Na$_2$NiCuAs$_2$ [P$\bar{6}$m2] by r²SCAN => energy of formation -0.28 eV/atom
Na4TeO5 [I4] by GGA-PBEsol => energy of formation -1.53 eV/atom
Fe3PtNi4 [Pmmm] by GGA-PBEsol => longest distance from Ni to its first shell of neighbours 2.577 Å
PbCl$_2$F [I4/mmm] by MS-PBEl => energy of formation -1.11 eV/atom
Nb$_6$FeBi$_2$ [P$\bar{6}$2m], -4.5% biaxial strain in the (11-20) plane by LDA => computed band gap 0.00 eV
Fe2Ni3Cu [P4/mmm], +0.75% biaxial strain in the (110) plane by SevenNet-0 (machine-learned potential) => energy relative to the unstrained cell 0.480 meV/atom, mean in-plane stress, positive in tension 0.910 GPa
Hf5Zn4Al [P4/mmm] by HSE => lowest optical phonon at the zone centre (negative if imaginary) 53.10 cm⁻¹
ReWSe$_4$ [P$\bar{3}$m1] by mTASK => density of states within about 0.4 eV of the Fermi level 0.473 states/eV per atom